DFT results

DFT (r2SCAN) run on Na3In3IrO8 (No. 166) finished: valence band effective density of states Nv at 300 K = 4.1e+20 per cm³, E(VB) − E(VB−1) in the spin channel of the valence-band maximum = 0.12 eV, energy separation between the spin-up and spin-down valence-band maxima = 0.25 eV